Simulation summary

We ran r2SCAN+rVV10 with HSE06 band edges on rhombohedral MgPSe3(0001)/cubic Ge(111) and found that its ΔE_v (MgPSe3 relative to Ge) is -1.73 eV and its ΔE_c (MgPSe3 relative to Ge) is 0.603 eV.

We ran r2SCAN+rVV10 on the fcc Pt(111)/hexagonal Nb5N6(0001) interface and found that its work of separation W_sep is 3.34 J m⁻², its minimum interfacial distance is 2.43 angstrom and its contact potential difference (CPD) is 2.21 eV.

When Im-3m Ta(111) on R3m InSe(0001) is calculated with r2SCAN+rVV10 with HSE06 band edges (remark: this method failed a lab check: a barrier's change between two metals on one substrate), the electron barrier height is 0.684 eV and the hole barrier height is 0.440 eV.

When 1L-GaGeTe/1L-PtS2 is calculated with r2SCAN+rVV10 with HSE06 band edges, the ΔE_c (GaGeTe relative to PtS2) is 0.442 eV.